At the ωB97M-V/SMD//B3LYP-D4 level, Si-O hydrolysis aided by F⁻ (aqueous, SiO2 modeled as the cluster SiF3-OSiH3) (with 3 extra explicit water molecules and 1 M etchant, via an associative route) (remark: this method missed its lab check) shows a log k2 (Eyring, per bond, k2 in M⁻¹ s⁻¹, 25 °C, infinite dilution) of 8.8.